Computed values

compound; system; functional; remark; deformation energy of the surface [eV]; deformation energy of the adsorbate [eV]; interaction energy of the deformed adsorbate and surface [eV]; nonlocal dispersion term of the adsorption energy [eV]; zero-point energy change on adsorption [eV]; highest harmonic wavenumber of the adsorbate [cm-1]
C2H2 on clean NiSi(010) (Pnma setting, b the shortest axis); adsorbed without dissociation, 0.89/nm²; r2SCAN+rVV10; "the thin slab distorts; the surface is metastable, as it has a lower form"; 0.25; 2.89; -6.23; -0.20; 0.11; 3098